Compound & Case & Functional & Remark & Result \\
\hline
freestanding (111)-oriented film of cubic HfO2 (P-43m, 5 cation layers thick) & bare, held to its symmetry & r2SCAN+rVV10 & the same calculation in HSE06 missed its lab check; keeps its phase only while its symmetry is held; the k-mesh can miss a band edge & ionization energy (IE) from the bulk VBM to the higher of the two faces' vacuum levels 7.73 eV; ionisation potential from the bulk valence band maximum at the lower-vacuum-level face 7.68 eV \\
unsupported 6-cation-layer (001) slab cleaved from ferroelectric o-Hf0.5Zr0.5O2 (Pca21) & polar axis c, Hf and Zr in alternate planes, with 3 H2O taken up on each face and 1 × (H⁺ taken off on the positive face and H⁺ added on the negative face) per 26 Å² cell & HSE06 on r2SCAN+rVV10 geometries & this method missed its lab check; some molecules are loosely bound and turn easily; sensitive to the arrangement of H; the k-mesh can miss a band edge & bulk-referenced ionization potential of the positively polarized surface 7.15 eV; bulk-referenced ionization potential of the negatively polarized surface 6.09 eV \\
free-standing (100) slab of tetragonal (P42/nmc) ZrO2 with 8 cation layers & indexed on a 3.6 × 3.6 × 5.2 Å cell, with 2 × (O replaced by 2 F) on each face per 37 Å² cell & one-shot HSE06 on r2SCAN+rVV10 orbitals and geometries & not checked against measurements; the k-mesh can miss a band edge & VBM depth below the mean vacuum level of the two faces 10.54 eV; electron affinity averaged over both surfaces 4.57 eV; calculated energy gap (counting any surface states) 5.97 eV \\